Simulation summary

Calculations on CoAgCu2 (11-20) [R3m] (t_film = 3.9 Å) with PET-OMat-S (machine-learned potential) yield a γ_surf of 1.4 J/m^2.

With OFR2, we obtain for WTiO4 [I4_1md] a near-Fermi-level density of states (DOS, window half-width ≈ 0.4 eV) of 0.517 states/eV per atom.

Calculations on SrMgNiGa (11-20) [R3m] (t_film = 8.5 Å) with PBEsol yield a near-Fermi-level density of states (DOS, window half-width ≈ 0.2 eV) of 0.731 states/eV per atom.

Calculations on FrLiMgTe2 [I-4m2] with r2SCAN (remark: doubtful) yield an orientationally averaged effective hole mass (harmonic average) of 0.775 mₑ.